formula	symmetry	functional	result
ZnIrW	P4/nmm, tetragonal	DFT (r2SCAN)	plasma frequency ω<sub>p</sub> 5.02 eV; √⟨v_F²⟩ 6.79 ×10⁵ m/s; λ × ρ<sub>0</sub> 13.7 ×10⁻¹⁶ Ω m²; minimum plasma frequency 3.65 eV; highest plasma frequency ω<sub>p</sub> in any direction 5.58 eV; ρλ product along the best axis 11.0 ×10⁻¹⁶ Ω m²
VTiGe	I4/mmm, tetragonal	DFT (r2SCAN)	Ti 3d partial density of states at the Fermi level per eV per Ti atom 0.61; V 3d partial density of states at the Fermi level per eV per V atom 0.56; Ge 4s partial density of states at the Fermi level per eV per Ge atom 0.003; Ge 4p partial density of states at the Fermi level per eV per Ge atom 0.089
Mn<sub>6</sub>CaGe<sub>6</sub>	Immm, orthorhombic	DFT (r2SCAN)	number of electrons in occupied 3d states per Mn atom 5.7; occupied Mn 3d band center relative to the Fermi level -2.77 eV; number of electrons in occupied 4s states per Ge atom 1.5; occupied Ge 4s band center relative to the Fermi level -8.97 eV; number of electrons in occupied 4p states per Ge atom 3.2; occupied Ge 4p band center relative to the Fermi level -3.39 eV
AgLa<sub>6</sub>Te<sub>5</sub>	C2/m, monoclinic	r2SCAN+rVV10	number of electrons in occupied 5s states per Te atom 1.6; occupied Te 5s band center relative to the Fermi level -12.12 eV; number of electrons in occupied 5p states per Te atom 4.3; occupied Te 5p band center relative to the Fermi level -3.87 eV